First-principles data

| Formula | Space group | Theory | Volume per atom [Å^3/atom] |
|---|---|---|---|
| Mg3HgTe4 | P-43m | r2SCAN+rVV10 | 33.7 |
| RbCu3O2 | No. 164 | r2SCAN meta-GGA | 19.5 |
| LiSn3AsTe5 | No. 160 | HSE06 hybrid DFT | 29.7 |
| CaYO2(O2) | No. 8 | r2SCAN meta-GGA | 13.9 |
| Nb2CuSi2 | No. 127 | r2SCAN meta-GGA | 14.7 |
| Ti2MoPd | No. 123 | r2SCAN meta-GGA | 15.6 |
| CsTeF5 | Pnma | r2SCAN+rVV10 | 18.9 |
| Cu2CoSiO5 | C2/c | r2SCAN+U | 10.6 |